Computed values

At the r²SCAN+rVV10 level, KMgPO4·6H2O (space group P2_1) shows a calculated density of 1.95 g/cm³, a formation energy with respect to competing phases of -5 meV/atom and an E_coh per atom of 4.07 eV per atom.
At the r²SCAN level, MgTiN2 (space group I4_1/amd) shows a calculated density of 4.29 g/cm³, a formation energy with respect to competing phases of 38 meV/atom and an E_coh per atom of 5.52 eV per atom.
According to r²SCAN, antiperovskite Mn3SnN (space group Pm-3m) has a calculated density of 7.24 g/cm³, a formation energy with respect to competing phases of -8 meV/atom, an E_coh per atom of 3.88 eV per atom and a N(EF) of 0.32 per eV per atom.
At the r²SCAN+U level, Ba2LuInO5 (space group Ima2) (no spin) shows a calculated density of 6.80 g/cm³.
At the r²SCAN+U level, TbMnO4 (space group I4_1/amd) shows a calculated density of 5.83 g/cm³ and a formation energy with respect to competing phases of 118 meV/atom.
According to r²SCAN+rVV10, orthorhombic tin monosulfide (space group Pnma) has a calculated density of 5.10 g/cm³, a formation energy with respect to competing phases of -87 meV/atom and an E_coh per atom of 3.79 eV per atom. In the lab, it shows a density of 5.08 g/cm³ (288 to 298 K) and a cohesive energy of 682 kJ/mol (heats of formation).
At the r²SCAN+rVV10 level, rhombohedral BiAlO3 (space group R3c) shows a calculated density of 8.58 g/cm³, a formation energy with respect to competing phases of 30 meV/atom and an E_coh per atom of 5.31 eV per atom. When BiAlO3 (R3c) is measured, the density is 8.201 g/cm³ (perovskite, from unit-cell volume).
At the r²SCAN level, RbPrMn4P4 (space group P4/mmm) shows a calculated density of 4.65 g/cm³, a formation energy with respect to competing phases of 1 meV/atom and a N(EF) of 0.14 per eV per atom.
At the r²SCAN+rVV10 level, Bi8Se3 (space group R-3m) shows a calculated density of 8.91 g/cm³, a formation energy with respect to competing phases of 7 meV/atom, an E_coh per atom of 2.78 eV per atom and a N(EF) of 0.06 per eV per atom.
At the r²SCAN+U level, KMo2(P2O7)2 (space group P-1) shows a calculated density of 3.39 g/cm³ and a formation energy with respect to competing phases of -3 meV/atom.
At the r²SCAN level, cesium difluorophosphate (CsPO2F2) (space group Pnma) shows a calculated density of 3.39 g/cm³, a formation energy with respect to competing phases of -3 meV/atom and an E_coh per atom of 4.63 eV per atom.
At the r²SCAN level, MgHgSi2P4 (space group I-4) shows a calculated density of 4.01 g/cm³, a formation energy with respect to competing phases of -5 meV/atom and an E_coh per atom of 3.46 eV per atom.